Task: estimate the derived from AMSET without the carriers' screening of phonons (r2SCAN's bands fitted to HSE06's, with spin-orbit coupling), and from the phonons' Boltzmann equation (r2SCAN) result for rhombohedral AlScCO in R3̄m, rhombohedral (temperature: 300).
Answer: peak figure of merit with electrons at 900 K for the lattice scaled from 300 K 0.324

Q: What does derived from AMSET without the carriers' screening of phonons (r2SCAN's bands fitted to HSE06's, with spin-orbit coupling), and from the phonons' Boltzmann equation (r2SCAN) give for double perovskite PtMgLa₂O₆?
A: The peak figure of merit with electrons at 900 K for the lattice scaled from 300 K is 0.1199.

Task: estimate the derived from AMSET without the carriers' screening of phonons (r2SCAN's bands fitted to HSE06's, with spin-orbit coupling), and from the phonons' Boltzmann equation (r2SCAN) result for hexagonal InScO₃ in P6₃cm, hexagonal.
Answer: peak figure of merit with electrons at 900 K for the lattice scaled from 300 K 0.1471

Task: estimate the derived from AMSET without the carriers' screening of phonons (r2SCAN's bands fitted to HSE06's, with spin-orbit coupling), and from the phonons' Boltzmann equation (r2SCAN+rVV10) result for orthorhombic SnZrTe₄ in Cmc2₁, orthorhombic.
Answer: peak figure of merit with electrons at 900 K for the lattice scaled from 300 K 0.935

Task: estimate the derived from AMSET without the carriers' screening of phonons (r2SCAN's bands fitted to HSE06's, with spin-orbit coupling), and from the phonons' Boltzmann equation (r2SCAN+rVV10) result for Bi2CdO2Se2 in P42/nmc.
Answer: peak figure of merit with electrons at 900 K for the lattice scaled from 300 K 0.7

Q: What does derived from AMSET without the carriers' screening of phonons (r2SCAN's bands fitted to HSE06's, with spin-orbit coupling), and from the phonons' Boltzmann equation (r2SCAN) give for orthorhombic IrLaO₃ in Pnma, orthorhombic?
A: The peak figure of merit with electrons at 900 K for the lattice scaled from 300 K is 0.36.

Task: estimate the derived from AMSET without the carriers' screening of phonons (r2SCAN's bands fitted to HSE06's, with spin-orbit coupling), and from the phonons' Boltzmann equation (r2SCAN+rVV10) result for cubic ordered Mg₀.₂₅Zn₀.₇₅S in P4̄3m, cubic.
Answer: peak figure of merit with electrons at 900 K for the lattice scaled from 300 K 0.061

Task: estimate the derived from AMSET without the carriers' screening of phonons (r2SCAN's bands fitted to HSE06's, with spin-orbit coupling), and from the phonons' Boltzmann equation (r2SCAN) result for monoclinic SnGaInO₅ in P2/m, monoclinic.
Answer: peak figure of merit with electrons at 900 K for the lattice scaled from 300 K 0.0462